First-principles data

r2SCAN+rVV10 gives Cd3BeTe4 (cadmium beryllium telluride) (Pmn21, no. 31) a volume per atom of 31.0 Å³ per atom.